Computed values

compound  space group  system  theory  remark  result
ScAu₃  Pmmn  -  LDA (VWN)  -  computed energy gap 0.0 eV
MgZrO3  R-3  (0001) surface, 9.4 Å film  HISS  doubtful: it includes the strain energy of another functional's geometry  specific surface energy 1.3 J/m^2
Y5Bi4Se  I4/m  -  r²SCAN+D3(BJ)-ATM+SOC  -  computed energy gap 0.0 eV
ilmenite-type ZnSnO3  R-3  (0001) surface, 9.4 Å film  PBEsol  -  valence band maximum below the vacuum level 7.0 eV
Pt7Cu2  P-31m  Ni substituting for Cu, 1 in 6  r2SCAN  doubtful  near-Fermi-level density of states (DOS, window half-width ≈ 0.4 eV) 0.992 states/eV per atom; total spin magnetic moment of the cell 2.11 μ_B; maximum local spin moment 1.267 μ_B
Zn₃SbI₃  Pm  neutral Zn self-interstitial, 28-atom cell, μ_i = μ_i(pure element)  PET-OMat-S (machine-learned potential)  -  formation energy 1.3 eV
KLiPdCl6  P312  -  LDA  -  volume per atom 24 Å³/atom
Ca₃Au₆Si₂Ge₄  Fmm2  -  PET-OMat-S (machine-learned potential)  -  isotropic shear modulus μ (Hill approximation) 16.07 GPa; VRH Young's modulus 44.98 GPa; maximum phonon frequency at Γ (simulation cell) 343.4 cm⁻¹; CaAu₂Ge₂–CaAu₂Si₂ mixing energy (I4/mmm endmembers as reference) -1.696 meV per atom; VRH Poisson's ratio 0.400; v_L (polycrystal) 3.299 km s⁻¹